First-principles data

Calculations on CaBe2CS [P3m1] with PBEsol+D3(BJ) (remark: doubtful) yield a lowest q = 0 optical phonon frequency ν_opt (minus sign if imaginary) of 194.3 cm^-1.